Calculated properties

Crystal & Case & Method & Remark & Result \\
\hline
metal-ferroelectric-metal stack of (111)-oriented Pca2_1 Hf0.5Zr0.5O2 and Pt(111) electrodes at zero bias & 6 cation planes thick, ordered alloy, fcc Pt strained to fit the film, abrupt single-domain model, polarization counted from cubic fluorite, with 1/2 O added and 1/2 H added for each outermost cation at its top interface & TASK on r2SCAN+rVV10 geometries & not checked against measurements; an electrode reconstructed & difference between the polarities in the two interfaces' mean electron barrier (polarized up minus down) -0.02 eV \\
short-circuited metal-ferroelectric-metal capacitor with (001)-oriented Pca21 Hf0.5Zr0.5O2 and RuAl(110) electrodes & 8 cation planes thick, ordered alloy, CsCl-type RuAl strained to fit the film, abrupt single-domain model, polarization counted from cubic fluorite, with 1/2 O removed and 1/2 N added for each outermost cation at its top interface & RPBE on r2SCAN+rVV10 geometries & not checked against measurements & difference between the polarities in the two interfaces' mean electron barrier (polarized up minus down) -0.01 eV; energy difference between the polarities (polarized up minus down) 0.00 J/m² \\
short-circuited TiN(111)/Pca2_1-Hf0.5Zr0.5O2(001)/TiN(111) heterostructure with each electrode terminated by its N plane & 8 cation planes thick, ordered alloy, rock-salt TiN strained to fit the film, abrupt single-domain model, polarization counted from cubic fluorite, with 1 O removed for each outermost cation at its top interface & TASK on r2SCAN+rVV10 geometries & not checked against measurements; an electrode reconstructed & difference between the polarities in the two interfaces' mean electron barrier (polarized up minus down) -2.54 eV \\
wurtzite-type Al0.67Sc0.33N(0001) capacitor with Ti-terminated TiN(111) electrodes at zero bias & 8 cation planes thick, ordered alloy with zigzag chains of the rarer cation, rock-salt TiN strained to fit the film, abrupt single-domain model, with Mo in place of the metal of the electrode's first plane at its top interface & LDA on r2SCAN+rVV10 geometries & not checked against measurements; the electrode is strained by up to 5.6%; an electrode reconstructed & difference between the polarities in the two interfaces' mean electron barrier (polarized up minus down) -0.09 eV; energy difference between the polarities (polarized up minus down) -0.62 J/m² \\
wurtzite Al0.67Sc0.33N(0001) film sandwiched between two Pt(111) electrodes under short-circuit boundary conditions & 8 cation planes thick, ordered alloy with zigzag chains of the rarer cation, fcc Pt strained to fit the film, abrupt single-domain model, with Nb in place of the metal of the electrode's first plane at its top interface & r2SCAN+rVV10 & not checked against measurements; an electrode reconstructed & difference between the polarities in the two interfaces' mean electron barrier (polarized up minus down) 0.21 eV; energy difference between the polarities (polarized up minus down) 2.58 J/m²; voltage on the top electrode that makes both polarities equally stable (to first order) -1.16 V \\
metal-ferroelectric-metal stack of (111)-oriented Pca2_1 Hf0.5Zr0.5O2 and Rh(111) electrodes at zero bias & 6 cation planes thick, ordered alloy, fcc Rh strained to fit the film, abrupt single-domain model, polarization counted from cubic fluorite, with 1/2 O removed and 1/2 N added for each outermost cation at its top interface & r2SCAN+rVV10 & not checked against measurements & difference between the polarities in the two interfaces' mean electron barrier (polarized up minus down) -0.17 eV; energy difference between the polarities (polarized up minus down) -0.05 J/m²; voltage on the top electrode that makes both polarities equally stable (to first order) 0.08 V \\